DFT results

MACE-MPA-0 (machine-learned potential) predicts that Al4 Co3 Ni1 in Cmmm has a mean atomic volume of 11.7 Å³/atom.
PBEsol predicts that Mo1 Rh8 W3 in Cm has a ΔEf of -0.27 eV/atom.
r2SCAN predicts that zirconium at the palladium position (Zr_{Pd}) (site 2 of 3) in Pd1 Se1 in P4₂/m (1 out of 16) has a cell parameter a of 6.809 angstrom, a length of lattice vector c of 7.005 angstrom, an average bond length at the dopant site (4 nearest neighbors) of 2.661 angstrom and a lattice volume change on a per-atom basis of 1.232 %.
DD-r²SCANH gives LiC₂HO₂ in P1̄ a calculated largest gap near EF of 6.494 eV and a calculated gap between the highest occupied and lowest unoccupied levels of 6.494 eV.